Q: What does rev-vdW-DF2//r²SCAN+rVV10 give for the reaction AlCH3(g) + H* → AlH(CH3)* (insertion in a surface bond) at a surface Si atom at a step's edge on H-terminated 4H-SiC(000-1) with bilayer steps (surface supercell of 2.62 nm²) (remark: not checked against measurements)?
A: The barrier height referenced to the adsorbed state is 1.19 eV, the ΔETS with reactants at infinite separation as reference is 0.76 eV and the Ea,rev is 1.84 eV.

Task: estimate the HSE06-D3(BJ)//r²SCAN+rVV10 result for the reaction AsH3(g) + Cl* → AsH2* + HCl(g) (exchange with a surface group; the two bonds swap partners) at a surface Si atom on chlorine-terminated Si(001)-2×1 surface (simulation cell of area 2.36 nm²) (remark: not checked against measurements).
Answer: E_act (adsorbed reactants → TS) 1.02 eV, saddle-point energy relative to the reactant asymptote 0.83 eV and reverse barrier from the adsorbed products 0.48 eV

Q: What does r²SCAN+rVV10 give for the reaction C3H9OSi* + H2O → C3H10OSi + OH* at a full inhibitor layer of methoxytrimethylsilane (bound by SiMe3(OMe) + H* → SiC3H9* + CH4O; 2.5 per nm²) on a-HfO2 with an OH site density of 6.7 sites/nm² (supercell area of 1.19 nm²) (remark: this method missed its lab check on layers' densities and losses; one patch of a glass that a learned potential made)?
A: The surface reaction barrier starting from the adsorbed state is 1.08 eV, the ΔE‡ relative to the separated reactants is 0.07 eV, the E(adsorbed products) − E(separated reactants) is -0.19 eV, the reaction energy to the fully separated products, referenced to the separated reactants is 0.47 eV and the product desorption energy is 0.65 eV.

Q: What does r²SCAN+rVV10 give for the reaction [C5H4N]* + MoO2Cl2 → Cl* + [C5H4N]MoO2Cl* at a full inhibitor layer of pyridine (bound by pyridine → C5H4N* + H*; 3.8 per nm²) on bare C54-TiSi2(001) (1.57 nm² cell) (remark: not checked against measurements; from a constrained structure, not a true saddle; the adsorbed precursor is ionized, so this holds only at about one per cell; the slab has a lower form)?
A: The surface reaction barrier starting from the adsorbed state is 1.18 eV.

Q: What does optB88-vdW//r²SCAN+rVV10 give for the reaction H2 → H* + H* (with one H going to the surface's N) on bare tetragonal W2N(001), of the β-Mo2N type (supercell area of 1.46 nm²) (remark: r2SCAN+rVV10 missed its lab check on barriers; its electronic state is in doubt; the adsorbed molecule has a nearly broken bond; the slab has a lower form)?
A: The surface reaction barrier starting from the adsorbed state is 1.32 eV.

Task: estimate the HSE06-D3(BJ)//r²SCAN+rVV10 with a ωB97M-V cluster correction result for the etch step (*O)3Si(OH) + HF(g) + HF(g) → (*O)3SiF + HF(g) + H2O(g) (HF replacing OH, with a second HF as the proton's relay) on amorphous SiO2 with 1.4 × 10¹⁴ free OH groups/cm² (surface Si with pre-reaction bonds to O of 1.62, 1.64, 1.64 and 1.66 Å, of which the 1.62 Å one breaks, lateral cell area 1.45 nm²) (remark: r2SCAN+rVV10 missed its lab check on barriers; one patch of a glass that a learned potential made; one site of one small amorphous model; other bonds change too; the surface is metastable, as it has a lower form).
Answer: E_act (adsorbed reactants → TS) 0.71 eV, saddle-point energy relative to the separated-reactant asymptote -0.15 eV, reverse barrier from the adsorbed products 0.99 eV and overall barrier height (greatest energy of any state above any preceding one, desorption steps included) 0.74 eV

Task: estimate the rev-vdW-DF2//r²SCAN+rVV10 result for the etch step F(g) → F (on its neighbour Ge), with none of the surface's bonds parted (the first reaction of F• near the Ge-Ge back bond of (*Ge)GeF3; once the site has reacted with 2 F2) on (100)-(2×1) Si0.5Ge0.5 with one F on each dimer atom (cell area 1.22 nm²) (remark: r2SCAN+rVV10 missed its lab check on barriers; a barrierless path may exist; a lower path may exist; another bond may react more easily; its electronic state is in doubt; one random arrangement of the alloy; semilocal DFT tends to lower or remove radicals' barriers; the etchant has already bound at the start; the saddle may be that of another motion).
Answer: Ea from the initial state of the path 0.75 eV and saddle-point energy relative to the separated reactants -3.24 eV

Task: estimate the r²SCAN+rVV10 result for the reaction O-H* + O-GaMe2* → (O)2GaMe* + CH4 (later ligand exchange; following O-H* + GaMe3 → O-GaMe2* + CH4; the grafted Ga is bonded to one O and one OH of the surface) on hydroxylated In2O3 (bixbyite) (111), 3.4 bridging OH/nm^2 (surface supercell of 1.78 nm²) (remark: this method missed its lab check on barriers; a lower path may exist; may be largely strain).
Answer: activation energy barrier (Ea) 1.50 eV and reverse barrier from the adsorbed products 0.59 eV

Task: estimate the r²SCAN+rVV10 result for the reaction acetone → C3H5O* + H* (by C-H scission) on clean W(110) surface (supercell area of 1.13 nm²) (remark: this method missed its lab check on barriers; the adsorbed molecule has a nearly broken bond).
Answer: surface reaction barrier starting from the adsorbed state 0.44 eV

Q: What does RPBE//r²SCAN+rVV10 give for the ligand transfer F* + AlCl(CH3)2 → CH3* + AlFCl(CH3), which hands CH3 to a top La atom (originally bonded to 9 F) on LaF3(0001) surface (cell area 1.33 nm²) (remark: r2SCAN+rVV10 missed its lab check on barriers; a higher saddle may lie on the way; a lower path may exist)?
A: The E(TS) − E(adsorbed state) is 2.29 eV, the saddle-point energy relative to the separated reactants is 1.63 eV, the Ea,rev (from an intermediate) is 0.41 eV and the overall barrier height with desorption, max(Ej − Ei) for state j after state i is 2.29 eV.

Q: What does rev-vdW-DF2//r²SCAN+rVV10 give for the reaction Ga(CH3)3(g) → Ga(CH3)2* + CH3* (dissociative adsorption; Ga(CH3)2 goes to the N atom and CH3 to the In atom) at two bonded surface atoms (bare In and bare N) on bare InN(10-10) surface (surface supercell of 1.61 nm²) (remark: r2SCAN+rVV10 missed its lab check on barriers)?
A: The barrier height referenced to the adsorbed state is 0.07 eV, the ΔETS with reactants at infinite separation as reference is -1.45 eV and the Ea,rev is 0.81 eV.

Task: estimate the rev-vdW-DF2//r²SCAN+rVV10 result for the etch step *Ir + *F → IrF(g) (the Ir is an adatom, and takes F from the terrace) on Ir(111) with a terrace F coverage of 1.0 nm⁻² (cell area 1.02 nm²) (remark: not checked against measurements; another form of the site takes a further ligand with no barrier; its electronic state is in doubt; the saddle may be that of another motion).
Answer: forward activation energy 0.29 eV and reverse barrier from the adsorbed products 0.46 eV

Q: What does RPBE//r²SCAN+rVV10 give for the etch step Br2(g) → Br (on 1 In and 1 Zn) + Br (on 1 O) (Br2 breaking its Br-Br bond) on clean amorphous InGaZnO4 surface (in-plane cell area of 1.16 nm²) (remark: not checked against measurements; a lower path may exist; one patch of a glass that a learned potential made)?
A: The activation barrier (from an intermediate) is 0.48 eV, the saddle-point energy relative to the separated-reactant asymptote is -0.04 eV, the energy barrier for the reverse reaction, starting from an intermediate is 0.11 eV and the overall activation energy (maximum energy increase from any state to any subsequent state) is 0.48 eV.

Task: estimate the HSE06-D3(BJ)//r²SCAN+rVV10 result for the reaction PH3(g) → PH2* + H* (dissociative adsorption) at the two atoms of one dimer (bare Ge and bare Ge) on otherwise Cl-terminated Ge(001)-(2×1) (surface supercell of 2.56 nm²) (remark: r2SCAN+rVV10 missed its lab check on barriers).
Answer: barrier height referenced to the adsorbed state 1.14 eV, ΔETS with reactants at infinite separation as reference -0.48 eV and Ea,rev 1.35 eV

Q: What does rev-vdW-DF2//r²SCAN+rVV10 give for the reaction phenol → OPh* + H* (by O-H scission) on bare Mo(110) (1.12 nm² cell) (remark: r2SCAN+rVV10 missed its lab check on barriers)?
A: The surface reaction barrier starting from the adsorbed state is 0.33 eV and the ΔE‡ relative to the separated reactants is -2.35 eV.

Q: What does r²SCAN+rVV10 give for the reaction O-H* + Hf(MeCp)2Me(OMe) → O-Hf(MeCp)2(OMe)* + CH4 (Hf(MeCp)2Me(OMe) = methoxo(methyl)bis(methylcyclopentadienyl)hafnium) on a-Al2O3 with an OH site density of 7.2 sites/nm² (supercell area of 2.22 nm²) (remark: this method missed its lab check on barriers; includes a rearrangement of the surface; one patch of a glass that a learned potential made; the slab has a lower form)?
A: The surface reaction barrier starting from the adsorbed state is 0.68 eV.